With TASK, we obtain for zinc-blende GaN [F-43m] (+1.2% shear strain between [110] and [001]) a theoretical electronic band gap of 2.8 eV. Experiment gives unstrained GaN (zincblende, F-43m) a band gap of 3.23 eV (direct, modulated photoreflectance).